Simulation summary

Calculations on GaP (space group F-43m) doped with 3.9×10²⁰ cm⁻³ Se occupying 1.56% of the P sublattice (without spin-orbit coupling, periodic arrangement of neutral dopant atoms, undoped bulk r2SCAN cell dimensions) with TASK on r2SCAN geometries (remark: not checked against measurements; the sampled k-points may miss some valleys) yield an E_F − E_CBM of the pure host at equal electron concentration with a homogeneous compensating background charge of 0.147 eV.

With TASK on r2SCAN geometries, we obtain for P6_3mc ZnO with a substitutional Lu_Zn concentration of 5.9×10²⁰ cm⁻³ (1.39% of Zn sites) (without spin-orbit coupling, periodic arrangement of neutral dopant atoms, undoped bulk r2SCAN cell dimensions) (remark: not checked against measurements) an E_F − E_CBM of the pure host at equal electron concentration with a homogeneous compensating background charge of 0.793 eV.

Calculations on InSb (F-43m) with S on 1.56% of the Sb sites (2.3×10²⁰ cm⁻³) (periodic array of neutral dopants, at the undoped r2SCAN+rVV10 lattice, no spin-orbit coupling) with LAK on r2SCAN geometries (remark: not checked against measurements; the band is ill-defined at some k-points; the Fermi level is uncertain; the sampled k-points may miss some valleys) yield an E_F − E_C of 0.852 eV.

Calculations on cubic SrTiO3 (Pm-3m) with Y on 6.25% of the Sr sites (1.0×10²¹ cm⁻³) (periodic array of neutral dopants, at the undoped r2SCAN lattice, no spin-orbit coupling) with HSE06 on r2SCAN geometries (remark: not checked against measurements; forms that distort the whole host were lower) yield an E_F − E_C of 0.179 eV.